{"formula": "MoSTe/GaS heterobilayer", "xc": "r²SCAN+rVV10", "binding energy between the layers [meV/Å²]": 14.8, "interfacial distance [angstrom]": 3.72, "interfacial dipole [eV]": 0.000254}
{"formula": "PtSeS/WSSe heterobilayer", "xc": "r²SCAN+rVV10", "binding energy between the layers [meV/Å²]": 16.4, "interfacial distance [angstrom]": 3.43, "interfacial dipole [eV]": 0.161}
{"formula": "BiTeCl/GaSe heterobilayer", "xc": "r²SCAN+rVV10", "binding energy between the layers [meV/Å²]": 10.3, "interfacial distance [angstrom]": 3.41, "interfacial dipole [eV]": 0.0286}
{"formula": "WSSe/WSe₂ heterobilayer", "xc": "r²SCAN+rVV10", "binding energy between the layers [meV/Å²]": 17.7, "interfacial distance [angstrom]": 3.55, "interfacial dipole [eV]": -0.00745}
{"formula": "ZrSe₂/MoTeS heterobilayer", "xc": "r²SCAN+rVV10", "binding energy between the layers [meV/Å²]": 15.7, "interfacial distance [angstrom]": 3.35, "interfacial dipole [eV]": -0.00260}
{"formula": "MoS₂/MoSeTe heterobilayer", "xc": "r²SCAN+rVV10", "binding energy between the layers [meV/Å²]": 17.7, "interfacial distance [angstrom]": 3.62, "interfacial dipole [eV]": 0.135}
{"formula": "BiTeBr/WSi₂N₄ heterobilayer", "xc": "r²SCAN+rVV10", "binding energy between the layers [meV/Å²]": 14.0, "interfacial distance [angstrom]": 3.36, "interfacial dipole [eV]": 0.0736}
{"formula": "PbFI/ZrNBr heterobilayer", "xc": "r²SCAN+rVV10", "binding energy between the layers [meV/Å²]": 11.2, "interfacial distance [angstrom]": 3.67, "interfacial dipole [eV]": -0.0293}
{"formula": "HfSSe/WSTe heterobilayer", "xc": "r²SCAN+rVV10", "remark": "unreliable, as it has next to no gap", "binding energy between the layers [meV/Å²]": 16.4, "interfacial distance [angstrom]": 3.73, "interfacial dipole [eV]": 0.400}
{"formula": "PtSeS/PdSe₂ heterobilayer", "xc": "r²SCAN+rVV10", "binding energy between the layers [meV/Å²]": 15.8, "interfacial distance [angstrom]": 3.16, "interfacial dipole [eV]": 0.200}
{"formula": "ZnPS₃/BiTeCl heterobilayer", "xc": "r²SCAN+rVV10", "binding energy between the layers [meV/Å²]": 10.9, "interfacial distance [angstrom]": 3.38, "interfacial dipole [eV]": 0.0239}
{"formula": "HfSe2 on Mo0.5W0.5Te2", "xc": "r²SCAN+rVV10", "binding energy between the layers [meV/Å²]": 15.5, "interfacial distance [angstrom]": 3.66, "interfacial dipole [eV]": 0.131}
{"formula": "Sb₂Te₃/SiH heterobilayer", "xc": "r²SCAN+rVV10", "binding energy between the layers [meV/Å²]": 8.73, "interfacial distance [angstrom]": 2.87, "interfacial dipole [eV]": 0.0262}
{"formula": "MoSeS/W₀.₇₅Mo₀.₂₅Te₂ heterobilayer", "xc": "r²SCAN+rVV10", "binding energy between the layers [meV/Å²]": 17.7, "interfacial distance [angstrom]": 3.62, "interfacial dipole [eV]": 0.157}
{"formula": "CdI₂/HfSSe heterobilayer", "xc": "r²SCAN+rVV10", "binding energy between the layers [meV/Å²]": 11.4, "interfacial distance [angstrom]": 3.63, "interfacial dipole [eV]": -0.0963}
{"formula": "HfSe₂/WTe₂ heterobilayer", "xc": "r²SCAN+rVV10", "remark": "unreliable, as it has next to no gap", "binding energy between the layers [meV/Å²]": 15.8, "interfacial distance [angstrom]": 3.66, "interfacial dipole [eV]": 0.145}
{"formula": "MoO₃/BiOBr heterobilayer", "xc": "r²SCAN+rVV10", "binding energy between the layers [meV/Å²]": 7.98, "interfacial distance [angstrom]": 3.02, "interfacial dipole [eV]": -0.0662}
{"formula": "WSSe/WTeSe heterobilayer", "xc": "r²SCAN+rVV10", "binding energy between the layers [meV/Å²]": 17.7, "interfacial distance [angstrom]": 3.54, "interfacial dipole [eV]": -0.0337}
{"formula": "PtTe2 on PtSeTe", "xc": "r²SCAN+rVV10", "binding energy between the layers [meV/Å²]": 14.3, "interfacial distance [angstrom]": 3.77, "interfacial dipole [eV]": 0.0340}
{"formula": "PtS₂/PtTe₂ heterobilayer", "xc": "r²SCAN+rVV10", "binding energy between the layers [meV/Å²]": 14.7, "interfacial distance [angstrom]": 3.56, "interfacial dipole [eV]": 0.193}
{"formula": "MoTe₂/TiNBr heterobilayer", "xc": "r²SCAN+rVV10", "remark": "unreliable, as it has next to no gap", "binding energy between the layers [meV/Å²]": 14.9, "interfacial distance [angstrom]": 3.67, "interfacial dipole [eV]": -0.998}
{"formula": "ZrSSe/PdSe₂ heterobilayer", "xc": "r²SCAN+rVV10", "binding energy between the layers [meV/Å²]": 14.4, "interfacial distance [angstrom]": 3.28, "interfacial dipole [eV]": 0.126}
{"formula": "SnS on GaS", "xc": "r²SCAN+rVV10", "binding energy between the layers [meV/Å²]": 14.9, "interfacial distance [angstrom]": 3.47, "interfacial dipole [eV]": 0.0536}
{"formula": "PdS2 on PtTe2", "xc": "r²SCAN+rVV10", "binding energy between the layers [meV/Å²]": 16.0, "interfacial distance [angstrom]": 3.37, "interfacial dipole [eV]": -0.00171}